Calculated properties

Calculations on MnNi$_3$S$_4$ (P$\bar{4}$3m, #215) with r²SCAN yield an enthalpy of formation of -0.6 eV atom⁻¹.
Calculations on SrCaPb$_2$O$_6$ (Pmc2$_1$, #26) with GGA-PBEsol yield an enthalpy of formation of -1.8 eV atom⁻¹.
Calculations on Ti4InSiN2 (P-6m2) with HSE yield an enthalpy of formation of -1.2 eV atom⁻¹.
Calculations on K$_2$Ag$_2$Cd$_2$SeS$_3$ (P1, #1) with optB88-vdW yield an enthalpy of formation of -0.8 eV atom⁻¹.
Calculations on BeZn2SeTeS (Cm, no. 8) with PET-OMat-S (machine-learned potential) yield an enthalpy of formation of -0.6 eV atom⁻¹.
Calculations on SrRuIrGa$_2$ (I$\bar{4}$m2, #119) with SOGGA yield an enthalpy of formation of -0.3 eV atom⁻¹.
Calculations on Bi$_2$Se$_2$Te (Immm, #71) with OFR2 (remark: doubtful: it includes the strain energy of another functional's geometry) yield an enthalpy of formation of -0.3 eV atom⁻¹. As measured, Bi2Se2Te (R-3m) has a formation enthalpy of -128 kJ/mol, or -0.265 eV/atom.
With LDA, we obtain for LaHI2 (P63/mmc) an enthalpy of formation of -1.7 eV atom⁻¹.